With DFT-r2SCAN, we obtain for NiPdSe3 (P21/m) an electric field gradient (EFG) V$_{zz}$ at nickel nuclei of 4.91 ×10²¹ V/m², a (V$_{xx}$ − V$_{yy}$)/V$_{zz}$ at the Ni site of 0.28, a Ni NQCC (absolute value) of 19.2 MHz and a Ni NQR frequency ν$_{NQR}$ (highest line) of 9.74 MHz.